Calculated properties

With TASK, we obtain for NbW3SSe7 in P3m1 (at 1.5 GPa) a DOS near EF (about ±0.4 eV) of 0.205 states/eV per atom. With r2SCAN-L, we obtain for In2Se in P63/mmc a DOS near EF (about ±0.2 eV) of 0.302 states/eV per atom. Calculations on NiRh6V5 in Immm (-1% [100] uniaxial strain) with HSE06 yield an atomic volume of 13.0 Å^3/atom. Calculations on S2Te5Zn7 in R3m with PBEsol yield a calculated Eg of 0.34 eV. Calculations on AuCuInPd in Pmmm with PBEsol yield a formation energy per atom of -0.28 eV atom⁻¹. With HSE06, we obtain for Cd6S5Se in R3m a calculated Eg of 1.75 eV. Calculations on Ge4NbTi2Zr3 in Amm2 ((100) in-plane biaxial strain of +1.6%) with PBEsol+SOC yield a DOS near EF (about ±0.2 eV) of 0.832 states/eV per atom. Calculations on AsIn4N2Sb in P3m1 with LAK yield a calculated Eg of 0.00 eV. With vdW-DF3-opt2, we obtain for CuHfInPt in F-43m an atomic volume of 16.9 Å^3/atom. Calculations on Mo3RhV4 in P4/mmm with SCAN+rVV10 yield a R(589 nm) of 63.62 %, a 589 nm refractive index of 3.272, an extinction coefficient at 589 nm of 4.211, a 193 nm refractive index of 0.843 and an extinction coefficient at 193 nm of 2.878. With GFN1-xTB (tight binding), we obtain for SSeW in P-6m2 ((0001) in-plane biaxial strain of -1%) (remark: doubtful: it relaxed to a cell whose proportions differ from the given one's by over 8%) an electron effective mass of 0.63 mₑ. With HSE06, we obtain for Ga4B2N4AsP in Cm (remark: doubtful: it includes the strain energy of another functional's geometry) a formation energy per atom of -0.40 eV atom⁻¹.